Calculated properties

Compound & Space group & System & Functional & Result \\
\hline
Pd2CuSn & P4/mmm, no. 123 & arsenic incorporated on the tin sublattice, on 1 of 8 sublattice sites & HSE06 & density of electronic states g(E) within roughly 0.4 eV on either side of the Fermi level 0.400 states/eV per atom \\
SnGe3Te4 & R3m & Al substituting for Ge, 1 in 12 & LDA & calculated ε(lowest unoccupied) − ε(highest occupied) 0.000 eV \\
Ni2AuGa & P4/mmm, no. 123 & germanium incorporated on the gallium sublattice, on 1 of 8 sublattice sites & r2SCAN & unit-cell edge length a 3.810 angstrom; c lattice constant 3.566 angstrom; average distance from the impurity site to the 12 nearest atoms 2.627 angstrom; ΔV/V (per-atom volumes) 0.120 % \\
Cd2Hg2SSe3 & P3m1, no. 156 & - & r2SCAN & unit-cell edge length a 4.313 angstrom; c lattice constant 14.06 angstrom; crystallographic density D_x 6.559 g/cm³; mean distance to the closest neighbouring atom 2.622 angstrom; shortest interatomic distance 2.554 angstrom \\
TiRh3 & - & (111) thin film, about 13 Å thick, with iridium in place of the outermost rhodium & LDA & workfunction 4.86 eV \\
TiNb7 & I4/mmm & Zr substituting for Nb (site 1 of 3), 1 in 28 & r2SCAN+SOC & density of electronic states g(E) within roughly 0.4 eV on either side of the Fermi level 1.475 states/eV per atom \\
FeNi14Si & P4/mmm, no. 123 & neutral hydrogen interstitial defect, supercell size: 32 atoms & r2SCAN & largest host-atom relaxation distance 0.044 angstrom \\
CaAl2O4 & P21/m, no. 11 & hydrogen incorporated on the oxygen sublattice (site 3 of 4), on 1 of 16 sublattice sites & r2SCAN & total magnetic moment per cell 1 μB; largest atomic spin magnetic moment 0.096 μB \\